Ga3B3As4Sb2 [P3m1, no. 156] | SCAN+rVV10 | mean atomic volume 19.6 Å^3/atom
K2ZrTaS6 [Fm-3m, no. 225] | N12 | mean atomic volume 23.2 Å^3/atom
La2PtAs2 [P63/mmc], -1.5% biaxial strain in the (0001) plane | GGA-PBEsol | mean atomic volume 24.3 Å^3/atom
HfZr3S6Se2 [R-3m] | r²SCAN | mean atomic volume 24.3 Å^3/atom